Calculated properties

Formula & Space group & Theory & Result \\
\hline
C$_{14}$H$_{12}$Cl$_{2}$N$_{2}$ & P2$_{1}$/c & r2SCAN+rVV10 & hole band mass in a direction inclined at 3° to [001] 16 m0; m*$_{h}$,b 19 m0 \\
K$_{2}$PbSe$_{4}$U & P2/m & r2SCAN+rVV10 & m*$_{h}$,b 0.72 m0 \\
Br$_{6}$Mo & R$\bar{3}$ & r2SCAN+rVV10 & m$_{h}$* (ab plane) 2.2 m0; effective mass of holes in the c direction 0.22 m0 \\
AcZrSbO6 & P-31c & r2SCAN meta-GGA & m$_{h}$* (ab plane) 4.4 m0; effective mass of holes in the c direction 4.2 m0 \\
O$_{6}$RuTe$_{2}$ & P2$_{1}$/c & r2SCAN meta-GGA & effective mass of holes in the c direction 3.8 m0; m*$_{h}$,b 7.8 m0; hole effective mass perpendicular to the bc plane 16 m0 \\
GdH3 & P-3c1 & r2SCAN meta-GGA & m$_{h}$* (ab plane) 0.50 m0; effective mass of holes in the c direction 0.37 m0 \\
BrMnO$_{4}$Tc & C2/m & r2SCAN+U & m$_{h}$ at 13° to [100] 6.1 m0; valence-band hole effective mass at an angle of 13° to the reciprocal axis c* 12 m0; m*$_{h}$,b 13 m0 \\
Bi$_{2}$F$_{8}$KLi & P$\bar{1}$ & r2SCAN meta-GGA & m$_{h}$ at 4° to [100] 2.8 m0; hole effective mass along a direction 10° from [011] 7.7 m0; m$_{h}$* (24° from b) 16 m0 \\
orthorhombic barium indate & - & r2SCAN meta-GGA & effective mass of holes in the c direction 0.43 m0; m*$_{h}$,b 0.59 m0 \\
O$_{7}$Sc$_{2}$Ti$_{2}$ & C2/m & r2SCAN meta-GGA & m$_{h}$ at 22° to [100] 0.88 m0; valence-band hole effective mass at an angle of 22° to the reciprocal axis c* 3.8 m0; m*$_{h}$,b 4.7 m0 \\
Br$_{6}$HfIn$_{2}$ & R$\bar{3}$ & r2SCAN+rVV10 & m$_{h}$* (ab plane) 1.1 m0; effective mass of holes in the c direction 1.4 m0 \\
I$_{6}$PuRb$_{2}$ & P$\bar{1}$ & r2SCAN+rVV10 & m*$_{h}$,b 0.63 m0 \\